DFT results

With ωB97X-D3(BJ), we obtain for MoO2I2 + Si2Cl6 → MoO2(SiCl3)I + SiCl3I (silylation, gas phase) (remark: a species has a lower, rearranged form) a new Mo–Si bond length in the first product of 2.53 angstrom, a BO_Mayer(Mo–Si) of the new bond in product 1 of 0.89 and a net atomic charge of Mo in the first product by Hirshfeld partitioning of 0.70 e.